Compound	Symmetry	System	Theory	Remark	Result
hexagonal La$_{2}$O$_{3}$	-	nearest-neighbor Ge$_{La}$–Si$_{La}$ pair, charge +1, spin 1/2, about C1 symmetry, nucleus: La with 7 O at 2.31 to 3.01 Å, 4.88 Å from the atom with the most spin	HSE06 hybrid DFT	this charge is never the stable one; the isotropic part lacks core polarization	isotropic ¹³⁹La hyperfine coupling a 12.9 MHz; axial ¹³⁹La hyperfine coupling b (A∥ = a + 2b) 2.39 MHz
CH$_{3}$C(CH$_{2}$)NC(CH$_{2}$)NC(CH$_{2}$)CH$_{3}$(ads) → CH$_{3}$C(CH)NC(CH$_{2}$)NC(CH$_{2}$)CH$_{3}$(ads) + H(ads) on Al/Cu-terminated η2-CuAl(001) in the b < c < a axis setting	-	-	harmonic transition-state theory on RPBE//rev-vdW-DF2	-	log10 of the forward rate constant in s⁻¹ (200 °C) 3.0; log10 of the forward rate constant in s⁻¹ (300 °C) 4.8; log10 of the forward rate constant in s⁻¹ (400 °C) 6.1; log10 of the backward rate constant in s⁻¹ (300 °C, per site at unit coverages) 4.4
splitting of surface-bound Ta(CH$_{3}$OH)(CH$_{3}$O)$_{4}$(NH) into surface-bound Ta(CH$_{3}$O)$_{4}$(NH) and CH$_{3}$OH on the nitrogen-terminated (10$\bar{1}$1) face of the epsilon phase of TaN	-	-	RPBE//rev-vdW-DF2	an earlier saddle may be higher; no saddle was found on the path	energy of the proposed path's top above the adsorbed reactant 0.26 eV
monoclinic ZrO$_{2}$	-	Ru$_{Zr}$ defect, charge +1, spin 3/2, about C1 symmetry, nucleus: Zr with 7 O at 2.04 to 2.25 Å, 3.2 Å from the atom with the most spin	HSE06 hybrid DFT	-	net spin on the atom (in its Voronoi cell) 0.002 electrons; net s spin on the atom (in its PAW sphere) 0.003 electrons; net p spin on the atom (in its PAW sphere) 0.001 electrons; net d spin on the atom (in its PAW sphere) -0.001 electrons
protolytic elimination of HCl from PtCl2(CO)2 + H2O2 to form Pt(OOH)Cl(CO)2 in the gas phase	-	-	transition-state theory with Eckart tunneling on ωB97M-V//ωB97X-D3(BJ)	this method missed its lab check on rates	log10 of the reaction probability per collision (100 °C, high-pressure limit) -14.9; log10 of the reaction probability per collision (200 °C, high-pressure limit) -12.9; log10 of the reaction probability per collision (300 °C, high-pressure limit) -11.6; log10 of the reaction probability per collision (400 °C, high-pressure limit) -10.7
initially bare Si(100), with buckled dimers (p(2×2)), after adsorbing 3.4 S per nm²	-	1.18 nm² cell	HSE06//r2SCAN+rVV10	a rebuilt layer, which a real surface needn't reach; r2SCAN+rVV10 missed its lab check on level shifts	highest occupied level of the slab's upper half (relative to vacuum) -6.16 eV; lowest unoccupied level of the slab's upper half (relative to vacuum) -5.06 eV
Hf	P6$_{3}$/mmc, #194	migration of the Si interstitial	optB86b-vdW on r2SCAN geometries	the same calculation in r2SCAN missed its lab check	energy of the highest saddle above the substitutional guest 2.48 eV
amorphous In-Ga-Zn-O (In:Ga:Zn = 3:2:1)	-	O atom (bonded to 2 In and 2 Ga at 1.87 to 2.43 Å), defect-free, quenched sample 3	r2SCAN meta-GGA	such values missed their lab check; a learned potential made the glass	quadrupole coupling C_Q of ¹⁷O 2.66 MHz; field-gradient asymmetry η 0.62
HfO$_{2}$($\bar{1}$11) (monoclinic, fluorinated, 18.3 F/nm²)	-	one impact of a neutral 50 eV Ar atom, incident along the normal, on a line that passes 1.88 Å from F 1.8 Å above the top and 1.18 Å from F 1.2 Å above the top, slab at 0 K, depths below the host's highest atom, negative above it	r2SCAN molecular dynamics	one trajectory, not a mean	kinetic energy of the slab (at 30.8 fs) 19.63 eV; kinetic energy of the slab (at 151.4 fs) 13.61 eV; kinetic energy of the slab (at 271.1 fs) 11.53 eV; kinetic energy of the slab (at 325.1 fs) 11.40 eV; kinetic energy of the slab (at 397.1 fs) 9.89 eV; kinetic energy of the slab (at 439.1 fs) 9.84 eV
amorphous In-Ga-Zn-O (In:Ga:Zn = 5:1:6)	-	O atom (bonded to 3 In and 1 Zn; 3.33 Å from the defect) at interstitial H (charge -1; as H on metal; nearest metals In at 1.8 Å, In at 1.9 Å, In at 2.8 Å, Ga at 3.1 Å and In at 3.5 Å)	HSE06 on r2SCAN geometries	such values missed their lab check; a learned potential made the glass; usually not the lowest form at this charge; includes a lasting rearrangement of the glass; the sign means little, as η is near 1	quadrupole coupling C_Q of ¹⁷O 3.39 MHz
a regular Si-N bond near the interface of Si3N4 on Si(001)	-	1.8 Å into the amorphous Si3N4 from interface 1, total charge 0, reaction: among the atoms of Si-N + H2O, a step that breaks Si-N and O-H and forms Si-O and N-H	r2SCAN meta-GGA	one path at one site in one model; a more direct path may be much lower; only H's modes are counted, with one too many at the saddle; not checked against measurements	zero-point correction to the forward barrier (with hydrogen) -0.030 eV; zero-point correction to the forward barrier (with deuterium) -0.021 eV; zero-point correction to the reverse barrier (with hydrogen) -0.029 eV; zero-point correction to the reverse barrier (with deuterium) -0.021 eV; zero-point correction to the reaction energy (with hydrogen) -0.001 eV; zero-point correction to the reaction energy (with deuterium) -0.001 eV
O vacancy near the interface of HfO$_{2}$/SiO$_{2}$ on the Si(110) substrate	-	0.5 Å into the amorphous SiO2 from interface 1, the upper (110) face of Si against SiO2, total charge 0, reaction: Si-Si + HF → Si-F + H-Si	r2SCAN+rVV10 + transition-state theory with a kT/h prefactor	one path at one site in one model; not checked against measurements	log10 of the zero-point-corrected reverse rate per second (at 125 °C) -18.2; log10 of the zero-point-corrected reverse rate per second (at 400 °C) -5.2